Simulation summary

Crystal  Space group  System  Method  Remark  Result
hexagonal MoCoGaC  P-6m2  -  GGA-PBEsol  -  volume 11.6 Å3/atom
triclinic HfNb3In2  P1  (001) biaxial strain, ε = -3%  HSE06 hybrid DFT  -  volume 18.9 Å3/atom
orthorhombic Na2Ga2SeTe3  Fmm2  (010) biaxial strain, ε = +1.2%  GGA-PBEsol  -  volume 26.9 Å3/atom
orthorhombic NbRuIrCu  Pmmm  -  vdW-DF  -  lowest optical phonon frequency at Γ (imaginary shown as negative) 106.7 cm-1
Cu4PbSiS4Se2  Cm  -3.6% biaxial strain in the (001) plane, other dimensions held  DFT-LDA  -  theoretical bandgap 0.00 eV
Y4BiS3  I4/mmm  -  WC  -  density of states N(E) averaged over approximately EF ± 0.2 eV 0.448 states/eV per atom
trigonal BaPbTeO6  P312  -  HSE06 hybrid DFT  doubtful  directionally averaged hole effective mass (harmonic mean) 6.837 mₑ
monoclinic Ga3Al3Sb2PAs3  Cm  -  PET-MAD-S 1.6+D3(BJ) (machine-learned potential)  -  volume 23.9 Å3/atom